Simulation summary

When ZnCd5S4Te2 (Cm, no. 8) is calculated with DFT (r2SCAN), the harmonic mean of the directional hole effective masses is 0.338 m0 and the max. Γ phonon freq. (computed cell) is 294.6 cm⁻¹.
We ran DFT (r2SCAN) on the indium gallium aluminum arsenide InGaAlAs3 (Cm, no. 8) and found that its harmonic mean of the directional hole effective masses is 0.160 m0, its VRH shear modulus G is 39.66 GPa, its Young's modulus (Voigt–Reuss–Hill average) is 99.73 GPa, its Poisson's ratio (Hill) is 0.257 and its Vickers hardness predicted by an empirical model is 5.989 GPa.
When ordered NaBeAs0.25P0.75 (Imm2, no. 44) is calculated with hybrid DFT (HSE06), the harmonic mean of the directional hole effective masses is 0.386 m0, the VRH shear modulus G is 40.22 GPa, the Young's modulus (Voigt–Reuss–Hill average) is 96.20 GPa, the max. Γ phonon freq. (computed cell) is 677.7 cm⁻¹, the mixing enthalpy with respect to P63/mmc NaBeP and P63/mmc NaBeAs is 3.560 meV atom⁻¹ and the Poisson's ratio (Hill) is 0.196.
When the sodium lithium barium phosphide Na2Li2BaP2 (R-3m, no. 166) is calculated with SG4 (remark: doubtful), the harmonic mean of the directional hole effective masses is 0.444 m0.
We ran hybrid DFT (HSE06) on Ag3PS4 (I-42m) (remark: doubtful) and found that its harmonic mean of the directional hole effective masses is 0.754 m0.
We ran optPBE-vdW on ordered MgAl0.25Ga0.75AsO (P1, no. 1) and found that its harmonic mean of the directional hole effective masses is 2.714 m0 and its mixing enthalpy with respect to Pca21 MgGaAsO and Pca21 MgAlAsO is 0.388 meV atom⁻¹.
We ran WC on Cd8S7O (P3m1) and found that its harmonic mean of the directional hole effective masses is 0.282 m0 and its mixing enthalpy with respect to P63mc CdS and P63mc CdO is 18.86 meV atom⁻¹.
We ran DFT-PBEsol on NaCa2TaO5 (Immm) and found that its harmonic mean of the directional hole effective masses is 1.917 m0, its VRH shear modulus G is 48.69 GPa, its Young's modulus (Voigt–Reuss–Hill average) is 128.3 GPa, its Poisson's ratio (Hill) is 0.318 and its longitudinal wave velocity of the polycrystalline aggregate is 6.140 km s⁻¹.